vdW-DF-cx predicts that AgSeO3 (C2/m, no. 12) has a sliding barrier ΔE_slide of 6.91 meV/Å^2 and a barrier height for layer gliding (at the higher-barrier gap where there are two) of 6.91 meV/Å^2.
r2SCAN+rVV10 predicts that TaHS2 (P-62c, no. 190) has a sliding barrier ΔE_slide of 0.13 meV/Å^2 and a barrier height for layer gliding (at the higher-barrier gap where there are two) of 0.13 meV/Å^2.